Simulation summary

crystal; space group; case; functional; remark; result
akimotoite (MgSiO3); R-3; Fe substituting for Si, 7.14% Fe; DFT-r2SCAN; doubtful: the run may have ended in a false, metastable or unconverged electronic or spin state; "net spin moment of the cell 4 μB; largest spin moment on one atom 3.356 μB"
GeS2 (germanium(IV) sulfide); #43; indium-on-germanium substitution (In_{Ge}) (site 1 of 2), 1 in 12; DFT-PBEsol; doubtful: the moment doesn't fit the electron count, so bands are partly filled on this k-mesh; "net spin moment of the cell 0.899 μB; largest spin moment on one atom 0.083 μB"
KDP-type AsH6NO4; -; tungsten-on-arsenic substitution (W_{As}), 1 in 4; AM05; doubtful: a missing or small moment may come from starting with too little spin, or none; net spin moment of the cell 0.000 μB
AlCrF6; #163; indium-on-aluminum substitution (In_{Al}), 1 in 6; DFT-r2SCAN; -; "net spin moment of the cell 18 μB; largest spin moment on one atom 2.531 μB"